First-principles data

Task: estimate the DFT-PBEsol result for tetragonal NaLi$_2$AgI$_4$ (sodium lithium silver iodide) in I$\bar{4}$2m.
Answer: lowest zone-center optical phonon frequency (negative if imaginary) 33.11 cm⁻¹, orientationally averaged electronic relative permittivity ε$_r$,∞ 3.511, n$_∞$ (orientational average) 1.874 and birefringence (n$_e$ − n$_o$) 0.029

Q: What does DFT-PBEsol give for trigonal CaCu$_2$Se$_2$ (calcium copper selenide) in P$\bar{3}$m1 (remark: doubtful)?
A: The orientationally averaged electronic relative permittivity ε$_r$,∞ is 10.18 and the n$_∞$ (orientational average) is 3.190.

Task: estimate the r²SCAN+SOC result for VNbMoP3 in R3.
Answer: atomic volume 14.6 Å³ per atom

Task: estimate the rVV10 result for trigonal Ge2 S3 Se1 in P$\bar{3}$m1.
Answer: lowest zone-center optical phonon frequency (negative if imaginary) 80.88 cm⁻¹